Relaxed structures from a DFT study of W(CO)6 adsorbed on fluorinated bixbyite In2O3(111), with 3.4 bridging F per nm²

They can include metastable forms and reference structures, such as a clean host or a free molecule. Learned potentials proposed many of the starting structures, and made any amorphous part.

A slab (C6F12In48O72W), relaxed in r2SCAN+rVV10 with the first 43 atoms held:
139
Lattice="14.3236 0 0 -7.1618 12.4046 0 0 0 30" pbc="T T F"
F 4.151 0.143 5.001
F 12.12 3.526 5
F 5.206 8.733 5
F -0.077 6.39 5.285
F 1.662 9.144 5.285
F -1.592 9.274 5.285
O 3.451 6.006 5.653
O -3.689 6.41 5.653
O 0.231 12.391 5.653
O 8.844 3.03 5.839
O 5.36 3.228 5.839
O 7.274 6.145 5.839
O 10.521 0.148 5.889
O 2.026 3.216 5.889
O 8.93 9.039 5.889
In -1.907 5.341 6.19
In 3.485 8.084 6.189
In -1.586 11.382 6.19
In 3.672 1.929 6.34
In 7.034 1.99 6.258
In 10.812 2.217 6.339
In 9.079 5.097 6.258
In 5.365 5.315 6.258
In 6.994 8.256 6.339
In -0.003 8.269 6.433
In 1.715 5.209 6.535
In -3.512 8.311 6.535
In 1.789 11.287 6.535
In 0.351 2.24 6.654
In -5.401 10.977 6.654
In 5.042 11.591 6.654
O 1.878 0.639 6.799
O 12.827 1.309 6.797
O 6.772 10.455 6.797
O -0.246 4.362 7.107
O 3.502 10.012 7.106
O -3.265 10.432 7.107
O 5.278 0.785 7.202
O 11.001 4.179 7.202
O 5.2 7.438 7.201
O -1.668 7.31 7.318
O 1.661 7.307 7.317
O -0.001 10.191 7.318
O 7.314 2.252 8.326
O 5.454 4.946 8.328
O 8.724 5.215 8.331
O 10.553 1.847 8.533
O 3.48 2.34 8.537
O 7.447 8.218 8.537
O 1.935 4.872 8.707
O -3.914 8.29 8.709
O 1.972 11.645 8.706
O 0.293 2.019 8.833
O -5.561 11.137 8.835
O 5.257 11.648 8.834
In 12.536 1.351 9.149
In 6.876 10.184 9.15
In 2.061 0.867 9.156
In 5.419 1.29 9.207
In 10.497 4.056 9.209
In 5.567 7.064 9.206
In 0 4.137 9.309
In -3.583 10.334 9.313
In 3.569 10.332 9.316
In 7.164 4.137 9.367
In 8.758 1.206 9.459
In 3.826 4.217 9.464
In 1.787 6.92 9.472
In 8.899 6.985 9.473
In -2.065 7.397 9.468
In 0.277 10.488 9.472
O -0.304 6.248 9.783
O 1.899 9.019 9.789
O -1.609 9.528 9.786
O -1.926 3.395 9.928
O 5.178 9.038 9.927
O -3.259 12.373 9.936
O 6.88 0.056 10.114
O 10.843 5.937 10.135
O 3.77 6.412 10.12
O 5.602 3.045 10.379
O 8.889 3.332 10.381
O 7.001 6.036 10.383
O 1.664 0.964 11.3
O 12.647 0.958 11.292
O 7.156 10.477 11.292
O 9.13 0.851 11.461
O 0.259 3.924 11.508
O 3.336 4.071 11.468
O 9.035 7.484 11.477
O -3.886 10.222 11.526
O 3.62 10.655 11.526
O 1.498 6.952 11.791
O 0.379 10.229 11.776
O -1.867 7.632 11.857
In -0.345 6.028 11.964
In 2.094 9.075 11.994
In -1.755 9.697 11.965
In -1.704 3.054 12.094
In 5.355 9.391 12.093
In -3.66 12.348 12.107
In 14.314 0 12.155
In 7.336 0.017 12.303
In 3.506 6.044 12.314
In 10.651 6.345 12.332
In 10.839 0.179 12.443
In 1.898 2.919 12.44
In 8.733 9.307 12.442
In 8.965 2.959 12.46
In 5.242 3.163 12.458
In 7.282 6.283 12.463
O -2.013 5.05 12.737
O 3.792 8.117 12.741
O -1.761 11.63 12.749
O 7.059 2.118 12.875
O 8.966 5.056 12.883
O 5.468 5.233 12.878
O 3.67 1.838 13.015
O 10.894 2.254 13.012
O 6.917 8.306 13.009
F 0.05 1.888 13.323
F -5.597 11.413 13.321
F 5.492 11.521 13.329
F 2.165 4.751 13.638
F 1.939 11.913 13.642
F -4.158 8.169 13.666
O 0.936 8.683 14.295
C 0.072 8.768 15.057
O -3.429 10.759 15.089
O -2.857 6.278 15.416
C -2.649 10.07 15.554
C -2.305 7.202 15.796
W -1.311 8.846 16.524
C -0.352 10.513 17.243
C -0.073 7.619 17.603
O 0.182 11.442 17.634
O 0.609 6.934 18.209
C -2.569 8.873 18.158
O -3.241 8.881 19.078

A slab (C6F12In48O72W), relaxed in r2SCAN+rVV10 with the first 43 atoms held:
139
Lattice="14.3236 0 0 -7.1618 12.4046 0 0 0 30" pbc="T T F"
F 4.151 0.143 5.001
F 12.12 3.526 5
F 5.206 8.733 5
F -0.077 6.39 5.285
F 1.662 9.144 5.285
F -1.592 9.274 5.285
O 3.451 6.006 5.653
O -3.689 6.41 5.653
O 0.231 12.391 5.653
O 8.844 3.03 5.839
O 5.36 3.228 5.839
O 7.274 6.145 5.839
O 10.521 0.148 5.889
O 2.026 3.216 5.889
O 8.93 9.039 5.889
In -1.907 5.341 6.19
In 3.485 8.084 6.189
In -1.586 11.382 6.19
In 3.672 1.929 6.34
In 7.034 1.99 6.258
In 10.812 2.217 6.339
In 9.079 5.097 6.258
In 5.365 5.315 6.258
In 6.994 8.256 6.339
In -0.003 8.269 6.433
In 1.715 5.209 6.535
In -3.512 8.311 6.535
In 1.789 11.287 6.535
In 0.351 2.24 6.654
In -5.401 10.977 6.654
In 5.042 11.591 6.654
O 1.878 0.639 6.799
O 12.827 1.309 6.797
O 6.772 10.455 6.797
O -0.246 4.362 7.107
O 3.502 10.012 7.106
O -3.265 10.432 7.107
O 5.278 0.785 7.202
O 11.001 4.179 7.202
O 5.2 7.438 7.201
O -1.668 7.31 7.318
O 1.661 7.307 7.317
O -0.001 10.191 7.318
O 7.314 2.239 8.331
O 5.453 4.941 8.326
O 8.715 5.206 8.328
O 10.552 1.844 8.537
O 3.482 2.339 8.534
O 7.445 8.217 8.537
O 1.933 4.871 8.706
O -3.913 8.29 8.708
O 1.972 11.645 8.709
O 0.294 2.025 8.834
O -5.563 11.137 8.833
O 5.261 11.649 8.835
In 2.06 0.869 9.149
In 5.423 1.282 9.209
In 12.54 1.355 9.15
In 10.492 4.049 9.207
In 5.567 7.064 9.206
In 6.879 10.183 9.155
In -0.002 4.144 9.317
In -3.582 10.332 9.31
In 3.576 10.337 9.313
In 7.16 4.129 9.367
In 8.759 1.202 9.473
In 3.825 4.214 9.458
In 1.78 6.918 9.471
In 8.897 6.98 9.464
In -2.066 7.394 9.473
In 0.273 10.491 9.469
O -0.303 6.248 9.79
O 1.892 9.031 9.785
O -1.602 9.54 9.784
O -1.927 3.399 9.928
O 5.179 9.038 9.936
O -3.261 12.372 9.928
O 6.88 0.043 10.135
O 10.827 5.931 10.121
O 3.768 6.415 10.113
O 5.6 3.037 10.381
O 8.886 3.321 10.383
O 6.995 6.029 10.379
O 1.665 0.97 11.292
O 12.653 0.968 11.291
O 7.162 10.478 11.299
O 9.124 0.835 11.476
O 0.253 3.939 11.526
O 3.331 4.069 11.461
O 9.016 7.477 11.469
O -3.895 10.215 11.509
O 3.631 10.656 11.529
O 1.504 6.958 11.776
O -1.892 7.628 11.795
O 0.379 10.202 11.856
In -0.353 6.051 11.995
In 2.11 9.071 11.964
In -1.771 9.687 11.965
In -1.71 3.069 12.094
In 5.359 9.397 12.107
In -3.667 12.35 12.095
In 0.002 0.006 12.154
In 7.329 0.006 12.333
In 3.506 6.039 12.302
In 10.64 6.343 12.315
In 10.852 0.185 12.444
In 1.894 2.926 12.443
In 8.738 9.299 12.44
In 8.96 2.954 12.463
In 5.239 3.158 12.46
In 7.277 6.28 12.458
O -2.032 5.059 12.741
O 3.788 8.11 12.748
O -1.784 11.62 12.74
O 7.054 2.109 12.882
O 8.957 5.05 12.878
O 5.464 5.229 12.875
O 3.664 1.84 13.012
O 10.893 2.258 13.01
O 6.916 8.305 13.015
F 0.066 1.885 13.328
F -5.554 11.415 13.322
F 5.521 11.549 13.32
F 2.183 4.766 13.642
F -4.135 8.151 13.639
F 1.978 11.924 13.668
O -0.096 7.233 14.308
O 3.885 10.019 15.049
C 0.427 7.928 15.068
C 2.91 9.665 15.524
O -0.308 11.675 15.471
C 0.24 10.745 15.841
W 1.219 9.073 16.529
C 2.249 7.421 17.179
O 2.829 6.503 17.526
C -0.404 8.558 17.67
C 1.903 10.142 18.154
O -1.3 8.275 18.318
O 2.265 10.716 19.07

A slab (C6F12In48O72W), relaxed in r2SCAN+rVV10 with the first 43 atoms held:
139
Lattice="14.3236 0 0 -7.1618 12.4046 0 0 0 30" pbc="T T F"
F 4.151 0.143 5.001
F 12.12 3.526 5
F 5.206 8.733 5
F -0.077 6.39 5.285
F 1.662 9.144 5.285
F -1.592 9.274 5.285
O 3.451 6.006 5.653
O -3.689 6.41 5.653
O 0.231 12.391 5.653
O 8.844 3.03 5.839
O 5.36 3.228 5.839
O 7.274 6.145 5.839
O 10.521 0.148 5.889
O 2.026 3.216 5.889
O 8.93 9.039 5.889
In -1.907 5.341 6.19
In 3.485 8.084 6.189
In -1.586 11.382 6.19
In 3.672 1.929 6.34
In 7.034 1.99 6.258
In 10.812 2.217 6.339
In 9.079 5.097 6.258
In 5.365 5.315 6.258
In 6.994 8.256 6.339
In -0.003 8.269 6.433
In 1.715 5.209 6.535
In -3.512 8.311 6.535
In 1.789 11.287 6.535
In 0.351 2.24 6.654
In -5.401 10.977 6.654
In 5.042 11.591 6.654
O 1.878 0.639 6.799
O 12.827 1.309 6.797
O 6.772 10.455 6.797
O -0.246 4.362 7.107
O 3.502 10.012 7.106
O -3.265 10.432 7.107
O 5.278 0.785 7.202
O 11.001 4.179 7.202
O 5.2 7.438 7.201
O -1.668 7.31 7.318
O 1.661 7.307 7.317
O -0.001 10.191 7.318
O 7.314 2.251 8.326
O 5.452 4.945 8.327
O 8.722 5.213 8.33
O 10.554 1.847 8.534
O 3.479 2.339 8.537
O 7.445 8.218 8.534
O 1.933 4.872 8.708
O -3.913 8.291 8.708
O 1.974 11.645 8.707
O 0.292 2.02 8.834
O -5.562 11.137 8.836
O 5.258 11.648 8.835
In 2.06 0.867 9.156
In 5.417 1.291 9.206
In 12.537 1.351 9.152
In 10.497 4.055 9.209
In 5.565 7.063 9.207
In 6.877 10.183 9.153
In -0.001 4.139 9.312
In -3.584 10.333 9.313
In 3.571 10.331 9.317
In 7.162 4.136 9.367
In 8.759 1.207 9.459
In 3.824 4.216 9.463
In 1.785 6.92 9.474
In 8.897 6.985 9.467
In -2.063 7.398 9.47
In 0.278 10.488 9.47
O -0.302 6.248 9.787
O 1.899 9.019 9.791
O -1.61 9.535 9.781
O -1.928 3.396 9.932
O 5.18 9.037 9.929
O -3.26 12.371 9.938
O 6.879 0.057 10.112
O 10.842 5.937 10.131
O 3.767 6.412 10.122
O 5.597 3.046 10.376
O 8.889 3.328 10.379
O 6.998 6.034 10.381
O 1.664 0.965 11.3
O 12.649 0.959 11.295
O 7.159 10.474 11.296
O 9.131 0.847 11.463
O 0.254 3.929 11.516
O 3.332 4.069 11.467
O 9.027 7.487 11.467
O -3.884 10.218 11.532
O 3.623 10.654 11.525
O 1.496 6.957 11.801
O -1.865 7.636 11.836
O 0.378 10.234 11.77
In -0.348 6.034 11.972
In 2.095 9.078 11.998
In -1.752 9.7 11.959
In -1.707 3.06 12.1
In 5.36 9.389 12.095
In -3.663 12.348 12.107
In 7.154 12.402 12.157
In 7.332 0.02 12.294
In 3.504 6.044 12.316
In 10.646 6.347 12.324
In 10.842 0.177 12.441
In 1.896 2.919 12.443
In 8.963 2.959 12.458
In 5.238 3.165 12.455
In 7.28 6.283 12.461
In 8.742 9.299 12.454
O 3.796 8.117 12.741
O -2.019 5.058 12.751
O -1.762 11.632 12.758
O 7.054 2.119 12.856
O 8.963 5.053 12.875
O 5.465 5.234 12.876
O 3.669 1.836 13.018
O 10.892 2.253 13.012
O 6.922 8.305 13.017
F 0.053 1.885 13.326
F -5.589 11.414 13.322
F 5.493 11.521 13.331
F 2.175 4.746 13.642
F 1.944 11.89 13.642
F -4.147 8.104 13.659
O 0.976 8.82 14.324
C 0.35 9.372 15.126
O -3.439 10.596 15.071
C -2.433 10.448 15.591
O 7.314 0.771 15.723
C -0.128 12.117 16.038
W -0.679 10.226 16.634
C -1.286 8.354 17.208
O -1.63 7.309 17.513
C 1.022 10.076 17.77
C -1.63 11.021 18.283
O 1.965 9.998 18.408
O -2.143 11.447 19.207

A slab (C6F12In48O72W), relaxed in r2SCAN+rVV10 with the first 43 atoms held:
139
Lattice="14.3236 0 0 -7.1618 12.4046 0 0 0 30" pbc="T T F"
F 4.151 0.143 5.001
F 12.12 3.526 5
F 5.206 8.733 5
F -0.077 6.39 5.285
F 1.662 9.144 5.285
F -1.592 9.274 5.285
O 3.451 6.006 5.653
O -3.689 6.41 5.653
O 0.231 12.391 5.653
O 8.844 3.03 5.839
O 5.36 3.228 5.839
O 7.274 6.145 5.839
O 10.521 0.148 5.889
O 2.026 3.216 5.889
O 8.93 9.039 5.889
In -1.907 5.341 6.19
In 3.485 8.084 6.189
In -1.586 11.382 6.19
In 3.672 1.929 6.34
In 7.034 1.99 6.258
In 10.812 2.217 6.339
In 9.079 5.097 6.258
In 5.365 5.315 6.258
In 6.994 8.256 6.339
In -0.003 8.269 6.433
In 1.715 5.209 6.535
In -3.512 8.311 6.535
In 1.789 11.287 6.535
In 0.351 2.24 6.654
In -5.401 10.977 6.654
In 5.042 11.591 6.654
O 1.878 0.639 6.799
O 12.827 1.309 6.797
O 6.772 10.455 6.797
O -0.246 4.362 7.107
O 3.502 10.012 7.106
O -3.265 10.432 7.107
O 5.278 0.785 7.202
O 11.001 4.179 7.202
O 5.2 7.438 7.201
O -1.668 7.31 7.318
O 1.661 7.307 7.317
O -0.001 10.191 7.318
O 7.311 2.244 8.329
O 5.451 4.942 8.327
O 8.717 5.208 8.328
O 10.553 1.846 8.535
O 3.48 2.339 8.537
O 7.446 8.217 8.535
O 1.934 4.872 8.708
O -3.913 8.29 8.709
O 1.97 11.647 8.706
O 0.294 2.024 8.836
O -5.563 11.138 8.835
O 5.26 11.648 8.831
In 12.538 1.352 9.149
In 2.058 0.869 9.156
In 5.418 1.285 9.209
In 10.494 4.05 9.208
In 5.568 7.063 9.205
In 6.878 10.182 9.152
In 0.001 4.143 9.318
In -3.583 10.333 9.313
In 3.573 10.337 9.31
In 7.16 4.132 9.367
In 8.756 1.205 9.464
In 3.824 4.215 9.465
In 1.782 6.92 9.472
In 8.898 6.981 9.465
In -2.065 7.396 9.473
In 0.272 10.489 9.469
O -0.304 6.247 9.79
O 1.894 9.03 9.78
O -1.606 9.538 9.788
O -1.925 3.397 9.929
O 5.179 9.037 9.93
O -3.265 12.373 9.935
O 6.875 0.044 10.128
O 10.834 5.931 10.125
O 3.77 6.416 10.117
O 5.597 3.042 10.38
O 8.886 3.327 10.382
O 6.997 6.031 10.38
O 1.658 0.969 11.306
O 12.643 0.952 11.285
O 7.161 10.475 11.296
O 9.12 0.844 11.465
O 0.257 3.941 11.531
O 3.328 4.075 11.47
O 9.022 7.479 11.468
O -3.892 10.217 11.521
O 3.625 10.657 11.515
O 1.508 6.965 11.77
O -1.885 7.627 11.811
O 0.377 10.204 11.828
In -0.349 6.051 11.99
In 2.109 9.077 11.966
In -1.765 9.688 11.973
In -1.71 3.06 12.091
In 5.36 9.396 12.097
In -3.665 12.349 12.102
In 7.15 12.402 12.155
In 7.331 0.008 12.322
In 3.507 6.052 12.306
In 10.642 6.34 12.317
In 10.838 0.18 12.436
In 8.739 9.296 12.446
In 1.895 2.922 12.45
In 8.96 2.955 12.462
In 5.239 3.164 12.459
In 7.279 6.281 12.46
O -2.029 5.051 12.757
O 3.79 8.127 12.755
O -1.777 11.623 12.751
O 7.052 2.113 12.878
O 8.958 5.05 12.88
O 5.463 5.235 12.876
O 3.667 1.842 13.009
O 10.891 2.251 13.001
O 6.918 8.304 13.011
F 0.001 1.889 13.309
F -5.572 11.411 13.328
F 5.495 11.515 13.327
F 2.177 4.779 13.647
F -4.141 8.132 13.647
F 1.953 11.92 13.643
O -0.028 6.824 14.394
C -0.105 6.112 15.303
O 1.55 2.664 15.537
O 11.319 3.731 15.734
C 0.882 3.466 15.999
C -2.017 4.136 16.133
W -0.267 4.907 16.903
C 1.455 5.704 17.674
C -1.36 6.347 17.871
O 2.417 6.154 18.093
O -1.96 7.152 18.414
C -0.462 3.673 18.548
O -0.571 2.996 19.458

A slab (C6F12In48O72W), relaxed in r2SCAN+rVV10 with the first 43 atoms held:
139
Lattice="14.3236 0 0 -7.1618 12.4046 0 0 0 30" pbc="T T F"
F 4.151 0.143 5.001
F 12.12 3.526 5
F 5.206 8.733 5
F -0.077 6.39 5.285
F 1.662 9.144 5.285
F -1.592 9.274 5.285
O 3.451 6.006 5.653
O -3.689 6.41 5.653
O 0.231 12.391 5.653
O 8.844 3.03 5.839
O 5.36 3.228 5.839
O 7.274 6.145 5.839
O 10.521 0.148 5.889
O 2.026 3.216 5.889
O 8.93 9.039 5.889
In -1.907 5.341 6.19
In 3.485 8.084 6.189
In -1.586 11.382 6.19
In 3.672 1.929 6.34
In 7.034 1.99 6.258
In 10.812 2.217 6.339
In 9.079 5.097 6.258
In 5.365 5.315 6.258
In 6.994 8.256 6.339
In -0.003 8.269 6.433
In 1.715 5.209 6.535
In -3.512 8.311 6.535
In 1.789 11.287 6.535
In 0.351 2.24 6.654
In -5.401 10.977 6.654
In 5.042 11.591 6.654
O 1.878 0.639 6.799
O 12.827 1.309 6.797
O 6.772 10.455 6.797
O -0.246 4.362 7.107
O 3.502 10.012 7.106
O -3.265 10.432 7.107
O 5.278 0.785 7.202
O 11.001 4.179 7.202
O 5.2 7.438 7.201
O -1.668 7.31 7.318
O 1.661 7.307 7.317
O -0.001 10.191 7.318
O 7.316 2.26 8.336
O 5.476 4.957 8.34
O 8.74 5.222 8.356
O 10.534 1.854 8.539
O 3.487 2.361 8.53
O 7.466 8.208 8.565
O 1.953 4.874 8.699
O -3.912 8.27 8.721
O 1.956 11.629 8.7
O 0.286 2.015 8.82
O -5.569 11.144 8.812
O 5.252 11.651 8.827
In 2.061 0.875 9.135
In 12.528 1.352 9.142
In 6.88 10.188 9.143
In 5.42 1.312 9.213
In 10.49 4.059 9.221
In 5.58 7.072 9.203
In 0.009 4.13 9.291
In -3.571 10.348 9.274
In 3.565 10.331 9.303
In 8.745 1.179 9.446
In 7.172 4.141 9.39
In 3.839 4.225 9.481
In 1.796 6.925 9.461
In -2.034 7.394 9.47
In 0.242 10.462 9.485
In 8.924 6.988 9.552
O -0.276 6.232 9.775
O 1.886 9.028 9.789
O -1.633 9.52 9.813
O -1.933 3.394 9.915
O 5.182 9.042 9.924
O -3.26 12.401 9.898
O 6.863 0.031 10.105
O 3.778 6.426 10.112
O 10.844 5.947 10.183
O 5.609 3.061 10.411
O 8.887 3.351 10.438
O 7.036 6.065 10.398
O 12.633 0.949 11.284
O 1.639 0.965 11.267
O 7.154 10.487 11.28
O 9.111 0.77 11.438
O -3.974 10.266 11.379
O 0.279 3.882 11.454
O 3.337 4.086 11.484
O 3.62 10.662 11.492
O 9.053 7.387 11.667
O 1.521 6.982 11.791
O -1.759 7.592 11.802
O 0.317 10.164 11.829
In -0.252 5.963 11.97
In 2.09 9.11 11.983
In 14.313 0.004 12.143
In -1.705 3.031 12.078
In 5.346 9.434 12.092
In -1.916 9.639 12.05
In -3.689 12.359 12.057
In 3.48 6.069 12.306
In 0.118 12.313 12.297
In 10.838 0.153 12.448
In 8.896 2.735 12.447
In 1.89 2.914 12.426
In -3.476 6.443 12.366
In 8.76 9.349 12.426
In 5.217 3.156 12.519
In 7.16 6.38 12.463
O -1.927 5.011 12.729
O 3.787 8.152 12.74
O -1.848 11.586 12.738
O 6.994 1.982 12.833
O 5.43 5.284 12.824
O 3.628 1.826 12.983
O 10.866 2.236 12.986
O 6.928 8.384 13.025
O 8.693 4.852 13.054
F 0.02 1.884 13.301
F -5.571 11.422 13.309
F 5.49 11.502 13.312
F -3.686 8.722 13.433
F 2.039 4.793 13.575
F 1.951 11.812 13.582
C 9.119 5.183 14.34
O 10.066 6.004 14.331
O 5.444 3.332 14.976
C 6.461 3.753 15.366
O 9.393 1.511 15.733
C 8.965 2.565 15.891
W 8.158 4.417 16.168
C 7.323 6.277 16.364
O 6.846 7.315 16.444
C 9.886 5.041 17.126
O 10.826 5.367 17.682
C 7.429 3.853 17.971
O 7.024 3.542 18.997
